Calculated properties

Ta2Au3Cu3Te8 (space group R3m) (temperature: 300) was studied in Boltzmann equation in PET-MAD, on a structure that the potential relaxed and DFT didn't, where its mean lattice thermal conductivity at 300 K by the Boltzmann equation in a learned potential equals 1.92 W/(m K), its mean lattice thermal conductivity with one isotope of each element at 300 K by the Boltzmann equation in a learned potential equals 1.93 W/(m K), its mean width of the phonons, as a share of their frequency, at 300 K by the Boltzmann equation in a learned potential equals 3.08 %, its share of the lattice thermal conductivity that is tunnelling between modes at 300 K by the Boltzmann equation in a learned potential equals 3.32 %, its share of the heat-carrying phonons' scattering that is by four-phonon collisions at 300 K by the Boltzmann equation in a learned potential equals 13.6 % and its free path beyond which half of the heat is carried at 300 K by the Boltzmann equation in a learned potential equals 128.0 nm.